Calculated properties

At the ωB97X-D3(BJ) level, gaseous NbH4Cp shows a net dipole moment of 3.48 D. According to r2SCAN meta-GGA, a Be(Ga)-V(N) pair in GaN (total magnetic moment 1 μB for q = +1 and 0 μB for q = 0) (remark: one charge is never the lowest (negative U); from an extrapolated curve; such values missed their lab check) has a Franck–Condon relaxation energy in charge state +1 after a vertical transition from charge state 0 of 0.75 eV and a Huang–Rhys factor S for relaxation in charge state +1 from the geometry of charge state 0 of 31.